Computed values

Mg2Ga2Al3 (C2/m), (110) surface, 11.2 Å film / DFT-PBEsol (remark: doubtful) / D(E) averaged from about 0.2 eV below to about 0.2 eV above EF 0.349 states/eV per atom
HfNb2VC4 (I4/mmm), (100) surface, 4.4 Å film / DFT-PBEsol / D(E) averaged from about 0.2 eV below to about 0.2 eV above EF 0.429 states/eV per atom